According to RPBE//r2SCAN+rVV10, the etch step (*O)2SiF2 + ClF3(g) → (*O)SiF3 + *OClF2 (ClF3 breaking the Si-O back bond; once the site has reacted with 1 HF) on amorphous SiO₂ surface with 4.1 fluorine atoms per square nanometer (at the Si that starts bonded to F at 1.56, F at 1.57, O at 1.60 and O at 1.60 Å, whose 1.60 Å bond breaks, 1.45 nm² cell) (remark: not checked against measurements; one patch of a glass that a learned potential made; one site of one small amorphous model; the surface is metastable, as it has a lower form) has an adsorption energy before reaction (negative if bound) of 0.31 eV, a reaction energy (from the separated reactants to the product) of 0.32 eV and a reaction energy (from the separated reactants to the product, at the best site found) of -0.05 eV.